DFT results

We ran r2SCAN meta-GGA on YZr2N3 [P-3m1, #164] and found that its G is 158 GPa and its Young's modulus is 385 GPa. We ran r2SCAN meta-GGA on Ni4Ga3Si [R3, #146] and found that its G is 81 GPa and its Young's modulus is 210 GPa. When SbAs3Te6 [P2_1/m, #11] is calculated with r²SCAN+rVV10, the G is 9 GPa and the Young's modulus is 23 GPa. When ZrTaB4 [P6/mmm, #191] is calculated with r2SCAN meta-GGA, the G is 229 GPa and the Young's modulus is 539 GPa. When Y3MgAl [Cmcm, #63] is calculated with r2SCAN meta-GGA, the G is 36 GPa and the Young's modulus is 89 GPa. We ran r2SCAN meta-GGA on Ti6CN2 [P4_2/mnm, #136] and found that its G is 131 GPa and its Young's modulus is 324 GPa. We ran r2SCAN meta-GGA on Pd5BiSe2 [I4/mmm, #139] and found that its G is 15 GPa and its Young's modulus is 39 GPa. We ran r²SCAN+rVV10 on CaBi4O9 [Cmc2_1, #36] and found that its G is 55 GPa and its Young's modulus is 132 GPa. When Ti6VIr5 [Cmmm] is calculated with r2SCAN meta-GGA, the G is 88 GPa and the Young's modulus is 233 GPa. We ran r²SCAN+rVV10 on Ba2CdS3 [Pnma, #62] and found that its G is 26 GPa and its Young's modulus is 66 GPa. We ran r2SCAN meta-GGA on YO [R-3m] and found that its G is 52 GPa and its Young's modulus is 136 GPa. We ran r2SCAN meta-GGA on TiMo7 [P4/mmm, #123] and found that its G is 109 GPa and its Young's modulus is 285 GPa. We ran r2SCAN meta-GGA on RbLiMoO4 [Cc, #9] and found that its G is 14 GPa and its Young's modulus is 35 GPa. We ran r2SCAN meta-GGA on Nd3FeO6 [Cmc2_1, #36] and found that its G is 55 GPa and its Young's modulus is 145 GPa. When Mn2Co3Si [Cmmm, #65] is calculated with r2SCAN meta-GGA, the G is 124 GPa and the Young's modulus is 310 GPa. We ran r²SCAN+rVV10 on YTlSn [Cmcm, #63] and found that its G is 27 GPa and its Young's modulus is 70 GPa.